Ru on W's site in amorphous Ru46W28N26, mean over sites
functional: r2SCAN
remark: a learned potential made the glass
Bader charge of Ru: 0.30 e
volume enclosed by the zero-flux surfaces around Ru: 14.1 Å3
magnetic moment of Ru: 0.0 Bohr magnetons
shortest interatomic distance from Ru: 2.01 Å